Simulation summary

Crystal, Space group, Theory, Remark, ΔE_mix vs. P4/mmm NaAgSc2Te4 and P4/mmm NaAgSc2Se4 [meV/atom]
Sc2AgNaTeSe3, "Pmmm, orthorhombic", MS2, doubtful: it includes the strain energy of another functional's geometry, 24.28